methylated amorphous SiO2 as a model for SiOCH, with 2.8 Si–CH3 nm⁻² and 1.4 OH nm⁻², reaction [CHO2]* + Ru(tmm)(CO)3 → [CHO2]Ru(tmm)(CO)2* + CO (Ru(tmm)(CO)3 = tricarbonyl(trimethylenemethane)ruthenium) at a full inhibitor layer of HCOOH (bound by HCOOH + OH* → CHO2* + H2O; 1.4 per nm²), simulation cell cross-section 1.45 nm² by optB88-vdW//r2SCAN+rVV10 (remark: not checked against measurements; one patch of a glass that a learned potential made; the slab may have a lower form) -> reaction energy to the adsorbed products, relative to the separated reactants 0.80 eV, reaction energy from the separated reactants to the separated products 0.94 eV
the reaction cyclo[C(CC)CCHCHCH]* → CCHCHCHCCC* on Al/Co-terminated CoAl(110) by rev-vdW-DF2 (remark: not checked against measurements) -> reaction energy at infinite separation of the adsorbed species 0.21 eV
decomposition of adsorbed MoO(OH)Br2 to adsorbed MoOBr2 and adsorbed OH on the Mo(110) surface by rev-vdW-DF2 (remark: this method puts whole depositions too far uphill) -> reaction energy at infinite separation of the adsorbed species -0.02 eV
Si(100)-(2×1), with one OH and one H on each dimer, and every OH on the same side of the row, reaction O-H* + HfCl4 → O-HfCl3* + HCl, 1.18 nm² cell by rev-vdW-DF2//r2SCAN+rVV10 (remark: not checked against measurements) -> reaction energy to the adsorbed products, relative to the separated reactants -0.57 eV, reaction energy from the separated reactants to the separated products -0.44 eV, desorption energy of the gaseous by-product 0.13 eV
surface step Rh(CH2CHCH2)3* + O* → Rh(CH2CHCH2)2(CH2CHCH)* + OH* on the (111) face of rhodium by r2SCAN+rVV10//rev-vdW-DF2 (remark: this method puts whole depositions too far uphill; the slab's lower magnetic state isn't used) -> reaction energy at infinite separation of the adsorbed species -2.34 eV
adsorbate-free W(110), reaction OMe* + H* → MeOH (ligand's removal by adsorbed hydrogen; following MeOH → OMe* + H*), periodic surface cell, 1.13 nm² by RPBE//r2SCAN+rVV10 (remark: not checked against measurements) -> ΔE_rxn (separated products) 1.49 eV, surface reaction energy excluding product desorption 1.40 eV, desorption energy of the gaseous product 0.08 eV
a-Al2O3 slab with 7.2 surface OH per nm², reaction SiH2Cl2 → SiH2Cl* + Cl*, simulation cell cross-section 1.11 nm² by rev-vdW-DF2//r2SCAN+rVV10 (remark: not checked against measurements; a product has no bond to the surface, and might desorb; one patch of a glass that a learned potential made; other bonds change too; the slab has a lower form) -> reaction energy to the adsorbed products, relative to the separated reactants -0.71 eV
the reaction cyclo[C(C(C)(CH))CHCHCCHCH]* → CHCHC(C(C)(CH))CHCHC* on Ru(10-11) by RPBE//rev-vdW-DF2 (remark: not checked against measurements) -> reaction energy at infinite separation of the adsorbed species -0.32 eV
bond scission of adsorbed CH3CHCH2 that gives CH2CHCH2* and H* on copper (111) by r2SCAN+rVV10//rev-vdW-DF2 (remark: not checked against measurements) -> reaction energy at infinite separation of the adsorbed species 0.17 eV
borophosphosilicate glass with a 3:2:14 molar ratio of boron to phosphorus to silicon (model composition Si28B6P4O75), reaction P-O + H2 → P-H + H-O of one molecule with one P-O bond, one site chosen for a low-lying TS, bond length 1.58 Å, attacked P neighbors: 4 O, leaving O neighbors: 1 P + 1 Si, P–O–Si angle: 122° by r2SCAN on r2SCAN+rVV10 geometries (remark: the same calculation in r2SCAN+rVV10 missed its lab check on reaction energies; the glass is a bond-switching model; includes a settling of the glass itself) -> net reaction energy E_rxn (reference: molecule in vacuum and empty glass matrix, negative values favorable) 0.10 eV
Al–I scission in adsorbed [MeC(NMe)2]AlI yielding surface-bound [MeC(NMe)2]Al and I fragments on Al/Ni-terminated NiAl(110), Me-amd: N,N'-dimethylacetamidinate by optB88-vdW//rev-vdW-DF2 (remark: this method puts whole depositions too far uphill) -> reaction energy at infinite separation of the adsorbed species 0.13 eV
the reaction H2* + F* → HF* + H* on Al/Ir-terminated IrAl(110) by rev-vdW-DF2 (remark: not checked against measurements) -> reaction energy at infinite separation of the adsorbed species -0.22 eV
the reaction C2H2* → 2 CH* on Al-terminated Al3Ta(110) by RPBE//rev-vdW-DF2 (remark: not checked against measurements) -> reaction energy at infinite separation of the adsorbed species 0.25 eV
the reaction CCHCHC(C)O* → CCHCHCC* + O* on Ir(211) by RPBE//rev-vdW-DF2 (remark: not checked against measurements) -> reaction energy at infinite separation of the adsorbed species -0.44 eV
the reaction Al(CH3)2Cl2* → Al(CH3)2Cl* + Cl* on Al/Rh-terminated RhAl(110) by optB88-vdW//rev-vdW-DF2 (remark: this method puts whole depositions too far uphill) -> reaction energy at infinite separation of the adsorbed species -0.29 eV
the reaction C2H2* → CHC* + H* on Si-terminated C49-TiSi2(021) (axes a < c < b) by optB88-vdW//rev-vdW-DF2 (remark: not checked against measurements) -> reaction energy at infinite separation of the adsorbed species 0.12 eV
Pt(111) whose terrace holds 0.9 F atoms per nm², etch step *PtF2 + *F → PtF3(g) (the Pt is an adatom, and takes F from the terrace), 1.07 nm^2 surface supercell by r2SCAN+rVV10 (remark: not checked against measurements; its electronic state is in doubt) -> reaction energy excluding product desorption -0.30 eV
β-Si3N4(0001) with 6.0 NH2 and 6.0 NH per nm², etch step (*N)2(*NH)SiF + COF2(g) → (*N)2SiF2 + *NH(COF) (COF2 breaking the Si-N back bond (to *NH)), 1.50 nm² cell by r2SCAN+rVV10 (remark: not checked against measurements; other bonds change too) -> ΔE_rxn (separated reactants → product, most favourable site found) 0.60 eV
amorphous ZrO2 network, reaction Zr-O + H2 → Zr-H + H-O of one molecule with one Zr-O bond, for one 2.01 Å Zr–O bond chosen for its low-energy transition state, attacked Zr coordinated by 7 O, leaving O by 2 Zr, Zr–O–Zr angle 150° by r2SCAN+rVV10 (remark: this method missed its lab check on reaction energies; a learned potential made the glass; other bonds change too; the search is unsure in glasses with a metal; the attacked bond doesn't fully break) -> net reaction energy E_rxn (reference: molecule in vacuum and empty glass matrix, negative values favorable) 0.42 eV
a-HfO2 slab with 6.7 surface OH per nm², reaction BuPO3H2 → PC4H10O3* + H* (BuPO3H2 = butylphosphonic acid), simulation cell cross-section 1.19 nm² by optB88-vdW//r2SCAN+rVV10 (remark: not checked against measurements; one patch of a glass that a learned potential made) -> reaction energy to the adsorbed products, relative to the separated reactants -2.40 eV
loss of one I atom from adsorbed SiI2CH3 to the surface, forming SiICH3* and I*, on Si-terminated TaSi2(10-12) by optB88-vdW//rev-vdW-DF2 (remark: not checked against measurements; the surface itself rearranges) -> reaction energy at infinite separation of the adsorbed species -0.41 eV
the reaction C2* → 2 C* on N-terminated ε-TaN(10-11) by rev-vdW-DF2 (remark: not checked against measurements) -> reaction energy at infinite separation of the adsorbed species 1.11 eV
the reaction SiClF* → SiF* + Cl* on Si-terminated hexagonal MoSi2(10-11) by rev-vdW-DF2 (remark: not checked against measurements) -> reaction energy at infinite separation of the adsorbed species -0.35 eV
the reaction Al(C2H5)Cl2* → Al(C2H5)Cl* + Cl* on Al-terminated θ-CuAl2(001) by RPBE//rev-vdW-DF2 (remark: this method puts whole depositions too far uphill) -> reaction energy at infinite separation of the adsorbed species -0.04 eV